compound	case	theory	remark	reaction energy with the products still adsorbed, referenced to the separated reactants [eV]	reaction energy between isolated reactants and isolated products [eV]	energy required to desorb the gaseous product [eV]
amorphous HfO$_{2}$ surface of 6.7 OH/nm² carrying the O-MoOF$_{3}$* product of the MoOF$_{4}$ step O-H* + MoOF$_{4}$ → O-MoOF$_{3}$* + HF	reaction MoOF3* + H2 → MoHOF2* + HF, 1.19 nm² cell	HSE06-D3(BJ)//r2SCAN+rVV10	not checked against measurements; one patch of a glass that a learned potential made; the precursor's own reaction is doubtful	0.70	1.03	0.33